{"formula": "ordered Sn0.25Ge0.75O2", "sg": "#12", "case": "ε = +2% along [100], all other strain components zero", "xc": "GLLB-SC", "hole conductivity effective mass (directional harmonic mean) [mₑ]": 1.569}
{"formula": "LiTiPb2O6", "sg": "R3", "case": "+3% uniaxial strain along [1-100], other dimensions held", "xc": "SevenNet-0 (machine-learned potential)", "strain energy E_s [meV atom⁻¹]": 5.617, "uniaxial stress σ (positive in tension) [GPa]": 4.563}